First-principles data

HSE06 gives the (010) face of NiFeSe4 (space group #14) (11.6 Å thick film) (remark: doubtful: the run may have ended in a false, metastable or unconverged electronic or spin state) an ionisation energy of 4.97 eV.
HSE06 predicts that neutral Ca on the Y site (Ca_Y) in GaIr2YCa (space group #5) (35-atom supercell, referenced to the pure elements) (remark: doubtful: it includes the strain energy of another functional's geometry) has a defect formation enthalpy ΔHf of 0.98 eV.
PET-OMat-S (machine-learned potential) gives Al4Co2TaTi (space group #99) a V/N of 14.6 A^3/atom.
LDA predicts that the (10-11) face of Mo2W2Ta (space group #166) (11.2 Å thick film) has a calculated energy gap of 0.00 eV.
r²SCAN+D3(BJ)-ATM gives Ta2NbAsP2 (space group Amm2) a V/N of 16.2 A^3/atom.
MACE-MPA-0 (machine-learned potential) predicts that Ni2Sc2Si (space group #15) has a lowest optical phonon frequency at Γ (imaginary shown as negative) of 109.3 cm^-1.
r²SCAN predicts that the (010) face of Cu2BaP4 (space group #70) (5.0 Å thick film) has an ionisation energy of 3.69 eV.
HSE06 gives IrTiSi (space group #62) (remark: doubtful: the average over energy may be far from the value at the Fermi level itself, and can even change the other way) a N(E) within ~0.4 eV of EF of 0.488 states/eV per atom.